Calculated properties

[r²SCAN] Dy2Ni3P3O in No. 129: K_0 = 132 GPa
[r²SCAN] ReRu2Al3Ge2 in P4/mmm, (001) surface: surface formation energy = 1.6 J m⁻²
[r²SCAN] FeScI (iron scandium iodide) in No. 216, nonmagnetic calculation: calculated bandgap energy = 0.5 eV
[r²SCAN] Cs3KRe2N6 in Cm: modulus of rigidity = 14 GPa, E = 35 GPa
[r²SCAN+rVV10] Mo4BS8Br3 in No. 174: K_0 = 35 GPa
[a learned potential, on a structure that the potential relaxed and DFT didn't] PbZr4S7 (lead zirconium sulfide) in No. 166: MLIP-relaxed volume (no DFT relaxation) = 22.17 Å^3/atom, formation energy from a machine-learning potential on its own relaxed structure without DFT relaxation = -1.573 eV atom⁻¹, ΔE_MLIP vs. competing phases (MLIP-relaxed, not DFT-relaxed) = 70 meV per atom
[Boltzmann equation in r²SCAN+U+rVV10, with Cu's mass set to 6.9] delafossite CuCoO2 in No. 166, temperature: 300, mass of: Cu, mass: 6.9: Tr(κ_ph)/3 at T = 300 K from the phonon Boltzmann equation at the r2SCAN+U level, with one atomic species assigned a different mass = 127.81 W/m·K, largest principal value of the r2SCAN+U BTE lattice thermal conductivity tensor at 300 K after mass substitution on one element = 137.39 W/m·K, minimum over directions of the lattice thermal conductivity κ_l at 300 K from r2SCAN+U Boltzmann transport with mass substitution on one element = 108.65 W/m·K, max/min anisotropy of κ_lat at 300 K from the r2SCAN+U phonon BTE with mass substitution on one element = 1.26, average isotopically pure lattice thermal conductivity at 300 K (BTE, r2SCAN+U, atomic mass of one element modified) = 128.19 W/m·K, average phonon linewidth-to-frequency ratio at 300 K from the r2SCAN+U Boltzmann transport equation with the mass of one element modified = 0.70 %
[HSE] Ag5Ta3F20 (silver tantalum fluoride) in No. 35: cell volume per atom = 16 Å^3/atom